Calculated properties

When the etch reaction Fe(s) + 2 HCl(g) + TMEDA(g) → FeCl2(TMEDA)(g) + H2(g) (TMEDA = tetramethylethylenediamine) of Fe bulk crystal (Im-3m) is calculated with RPBE//r2SCAN+rVV10 (remark: only r2SCAN+rVV10 has a lab check's verdict), the energy of the overall reaction per atom removed is -0.87 eV. We ran DD-PBE0 on HSE06 geometries on the Fe_i defect in diamond-cubic Ge (Fd-3m) (at the measured lattice, charge +1, spin 3/2, about C3v symmetry, nucleus: Ge with 4 Ge at 2.45 to 2.53 Å and 1 Fe at 2.79 Å, 2.79 Å from the atom with the most spin, mean of 3 alike) and found that its N↑ − N↓ in the atom's Voronoi cell is 0.013 electrons. We ran HSE06 ΔSCF on r2SCAN+rVV10 geometries on an N atom (in a molecule with no bond to the surface; bonded to 2 C and Zr; accepting an H bond from N; one of 4 alike) of intact adsorbed Zr(NMe2)4 on β-Si3N4(0001) with 6.0 NH2 and 6.0 NH per nm² (coverage 0.67 per nm²) (remark: its lab check passed, but had no case like this) and found that its N 1s binding energy (referenced to the vacuum level of the adsorbate-free surface, calibrated to one measured line) is 402.20 eV and its XPS chemical shift of N 1s from the substrate component is 1.76 eV. We ran HSE06 on the O_i–O_i center in Ga1 In1 O4 Zn1 (P2/m) (ordered cations, spin moment of 1 μB in the +1 charge state and 0 μB in the 0 charge state) (remark: one charge is never the lowest (negative U); the pair isn't bound at some charges; such values missed their lab check) and found that its Franck–Condon shift dFC in charge state 0, from the geometry of charge state +1 is 1.76 eV. When vacancy-assisted Ni migration in C1 Hf1 (Fm-3m) (occupying the Hf lattice site, associated with a missing Hf atom) is calculated with r²SCAN (remark: not checked against measurements; a lower path may be missing; activation energies built on it missed their lab check), the barrier to long-range 3D migration is 4.51 eV and the peak energy of the highest impurity–vacancy exchange step, measured from the most strongly bound impurity–vacancy pair is 3.09 eV. We ran r²SCAN on interstitial H next to interstitial O in hexagonal La2O3 (P-3m1) (charge +1, at a 6-fold site of O, C1 symmetry, atom: the defect's H, with 1 O and 3 La as neighbours) and found that its ωE (stiffest axis, all other atoms clamped) is 3409 1/cm, its Einstein wavenumber along the intermediate principal axis (all other atoms fixed) is 1125 1/cm and its ν̃_E (softest axis, all other atoms fixed) is 525 1/cm. When amorphous indium tin oxide (In:Sn = 5:1 in atomic ratio) with interstitial hydrogen (mean for oxygen sites bound to 3 In) is calculated with r²SCAN (remark: a learned potential made the glass; not checked against measurements), the energy relative to the mean O site, charge state +1 is -0.32 eV. We ran r2SCAN molecular dynamics on a struck S lattice atom in Mo1 S2 (2H polytype, bonded to 3 Mo, 150-atom supercell at 0 K, r2SCAN+rVV10 lattice, recoil along [-1 0.24 0.76 0.03], 38° off a bond direction, passing 0.9 Å from the S atom 3.0 Å ahead, single trajectory at 18.8 eV recoil) and found that its instantaneous KE of the primary recoil (t = 442.89 fs) is 0.07 eV. We ran r²SCAN on the Ti_Mg–H_i center in rock-salt MgO (charge state +1) (remark: such values missed their lab check, which had only other elements; the frozen core may make Mg's shifts 10 to 20% too large) and found that its initial-state Mg 2p BE shift vs. the perfect crystal (avg. of 3 atoms, 2.3 Å from defect center) is 0.76 eV and its initial-state Mg 2p BE shift vs. the perfect crystal (avg. of 4 atoms, 3.2 Å from defect center) is 0.30 eV. We ran DD-PBE0 on HSE06 geometries on the Sc_Hf defect in zircon-type HfSiO4 (charge +1, spin 1, about C1 symmetry, nucleus: Sc with 8 O at 2.05 to 2.77 Å, part of the defect, 2.29 Å from the atom with the most spin) (remark: transition-metal guests' couplings missed their lab check; a lower, rearranged state exists) and found that its scandium-45 isotropic hyperfine constant is -7.91 MHz and its ⁴⁵Sc dipolar hyperfine coupling constant T (A∥ = a_iso + 2T) is -0.40 MHz. We ran r²SCAN on a Zn atom (bonded to 4 O; to 5 O without the defect; 2.26 Å from the defect) at an O vacancy with one H 6.0 Å away (charge -1; as H on metal; the missing O was bonded to 1 In and 2 Ga; the metals nearest to the vacant site are In at 2.0 Å, Zn at 2.3 Å, Ga at 2.5 Å, Ga at 3.0 Å and In at 3.1 Å) in amorphous InGaZnO_x (In/Ga/Zn molar ratio 2/3/1) (remark: not checked against measurements; a learned potential made the glass; it may ionize in a larger cell; metals trap two of the electrons, and in HSE06 such forms are almost never as stable as charge +1; without the cell's charged background, about 0.2 eV higher per unit of positive charge; with the core hole its sign may differ) and found that its initial-state contribution to the Zn 1s binding energy shift from the average over Zn atoms in the defect-free film is -0.32 eV and its Zn 1s binding energy shift without final-state effects, relative to the same atom in the absence of the defect is 0.28 eV. We ran PBEsol on HSE06 geometries on an O vacancy with added N (charge +1; 0.6 Å into the orthorhombic Hf0.5Zr0.5O2 from the interface; nearest its centre are N at 0.0 Å, O at 1.5 Å and Zr at 2.0 Å) in a stack of amorphous SiO2 with an orthorhombic Hf0.5Zr0.5O2(100) overlayer (remark: atoms' shifts narrowly missed their lab check; one small model of the interface; the alloy is an ordered stand-in; includes a wider rearrangement of the stack) and found that its defect-induced Hf 4f BE shift in the initial-state approximation (one atom, 3.1 Å from the defect center) is 0.19 eV and its defect-induced Zr 3d BE shift in the initial-state approximation (one atom, 3.3 Å from the defect center) is 0.15 eV. When an S atom (in CH3S; bonded to C, and to 2 Zr of the surface; accepting an H bond from O) of reacted MeSH (split into CH3S (on Zr) and H (on O)) on ZrO2(-111) (monoclinic, clean surface) (coverage = 0.75/nm2) is calculated with HSE06 ΔSCF on r2SCAN+rVV10 geometries (remark: its lab check passed, but had no case like this; other products may be lower), the S 2p3/2 binding energy (referenced to the vacuum level of the adsorbate-free surface, calibrated to one measured line) is 166.69 eV. We ran a mean-field microkinetic model on RPBE//rev-vdW-DF2 (worse than guessing on published processes) on Ir-on-Ir(211) thermal ALD with an Ir(EtCp)(1,3-cyclohexadiene) half-cycle followed by the N2H4 half-cycle (doses: 10 Pa for 2 s then 100 Pa for 10 s, with 5 s purges, chd: 1,3-cyclohexadiene) (remark: this model missed its lab check; every site acts as a step edge in the model; the precursor already loosens a ligand as it lands; the model has no sink for the precursor's carbon, so any that stays limits growth; no sign that the precursor is stable; near this end, growth that counts as self-limited may still rise with the dose) and found that its top of the ALD temperature window over a 50 to 400 °C sweep is 350 °C. We ran LAK on r2SCAN geometries on an O atom (bonded to 2 In and 1 Ga at 1.99 to 2.14 Å) in amorphous In-Ga-O with In:Ga = 1:2 (melt-quench model no. 3, without defects) (remark: such values missed their lab check; a learned potential made the glass) and found that its ¹⁷O quadrupolar coupling constant C_Q is 5.75 MHz. We ran transition-state theory with Eckart tunneling on PBE0-D3(BJ)//ωB97X-D3(BJ) on the ligand redistribution NbBr5(g) + SiH2I2(g) → NbBr4I(g) + SiH2BrI(g) (remark: not checked against measurements) and found that its log10 of the high-pressure-limit rate constant (cm³ molecule⁻¹ s⁻¹) at 100 °C is -23.8, its log10 of the high-pressure-limit rate constant (cm³ molecule⁻¹ s⁻¹) at 200 °C is -22.1, its log10 of the high-pressure-limit rate constant (cm³ molecule⁻¹ s⁻¹) at 300 °C is -21.0 and its log10 of the high-pressure-limit rate constant (cm³ molecule⁻¹ s⁻¹) at 400 °C is -20.2.